Computed values

Formula; Space group; Theory; Remark; Hole mass (harmonic mean over directions) [m_e]
LaLuO3; P3m1, No. 156; DFT-PBE; doubtful; 1.138